Simulation summary

r2SCAN meta-GGA run on Al6Re (space group Cmcm), off-center Cl on Al's site, the 8e Al site (remark: not checked against measurements; a lower pair with a displaced host atom isn't counted) finished: ΔEf relative to the most stable Cl site (Al-rich limit set by E_f = 0 for a native defect) = 1.61 eV, ΔEf relative to the most stable Cl site (Re-rich limit set by E_f = 0 for a native defect) = 0.50 eV, relative formation energy of Cl (most stable site = 0) at chemical potentials midway between the two limits = 0.72 eV
r2SCAN+rVV10 run on carbon adatom on aluminum (110) (remark: this method missed its lab check on barriers) finished: lowest hopping diffusion barrier = 0.585 eV, hopping diffusion barrier E_hop along the next-easiest direction after the easiest = 0.701 eV
ωB97M-V/SMD//B3LYP-D4 with 12 explicit outer waters run on ligand substitution in aqueous medium ([Zr(OH)4(H2O)2] + C6H9N3O2 ⇄ [Zr(C6H8N3O2)(OH)3(H2O)] + 2 H2O), ligand, in any protonation state: L-histidinate (remark: not checked against measurements, and ωB97M-V/SMD's mean absolute error on binding constants is 2.5 log units) finished: log Keq at 25 °C = 4.0, standard Gibbs energy of reaction (ΔrG°) at 25 °C = -22.8 kJ/mol
r2SCAN meta-GGA run on amorphous indium gallium oxide with an atomic In:Ga ratio of 1:1, In atom (bonded to 5 O; 2.55 Å from the defect) at interstitial H (charge -1; as a hydroxyl; nearest metals Ga at 2.4 Å, In at 2.5 Å, In at 2.6 Å, Ga at 2.6 Å and Ga at 2.8 Å) (remark: such values missed their lab check, which had only other elements; a learned potential made the glass; it may ionize in a larger cell; metals trap two of the electrons, and in HSE06 such forms are almost never as stable as charge +1; includes a lasting rearrangement of the glass) finished: ¹¹⁵In NMR quadrupolar coupling parameter C_Q = 271 MHz, EFG tensor asymmetry = 0.58
RPBE//rev-vdW-DF2 run on reaction RuCp2* → Ru(Cp)* + (Cp)* on Al-terminated RuAl(100) precovered with 5.0 C2H5 per nm², in-plane cell area 1.61 nm² (remark: a lower path may have been missed; DFT didn't follow the whole path) finished: transition-state energy relative to the gas-phase reactant = 4.80 eV
HSE06-D3(BJ)//r2SCAN+rVV10 with a ωB97M-V cluster correction run on clean α-quartz SiO2(0001) with siloxane-bridge termination, etch step (*O)3SiF + HF(g) + HF(g) → (*O)2SiF2 + *OH + HF(g) (HF breaking the Si-O back bond, with a second HF as the proton's relay; once the site has reacted with 1 HF), simulation cell of 1.44 nm² (remark: not checked against measurements) finished: energy change on co-adsorbing the two unreacted molecules (negative means bound) = -0.65 eV, overall reaction energy (isolated reactants to isolated products) = 0.21 eV, energy of reaction from infinitely separated reactants to surface-bound products prior to desorption = -0.09 eV
ωB97M-V//r2SCAN+rVV10 run on β-ZrF4(-111), reaction Zr* + 4 F* + 3 Si(CH3)3(OCH3)(g) → Zr vacancy + ZrF(OCH3)3(g) + 3 SiF(CH3)3(g) at a top Zr atom (originally bonded to 6 F), 1.80 nm² cell (remark: r2SCAN+rVV10 missed its lab check on which materials etch) finished: overall reaction energy, normalized per atom removed = 2.48 eV
DFT (PBEsol) run on polar orthorhombic (Pca21) ZrO2 with Y on 12.5% of the cation sites and W on 6.25% of the cation sites, stress-free, one quasi-random Zr26Y4W2O64 cell, uniform polarization reversal with oxygen crossing the cation planes, through Pbcm (remark: not checked against measurements) finished: ferroelectric switching barrier = 156.4 meV per formula unit, total energy change on polarization reversal with the dopant configuration frozen = 1.7 meV per formula unit, c-axis spontaneous polarization, half the polarization change on switching = 69.7 μC/cm2